Computed values

Within DFT-PBEsol, GaAgZr4 (I422) (-2.4% [100] uniaxial strain) is found to have a volume of 20.0 Å³/atom.

Ga2AuLa (R-3m) (-1.5% (0001) biaxial strain) was studied in MS-PBEl, where its volume equals 21.7 Å³/atom.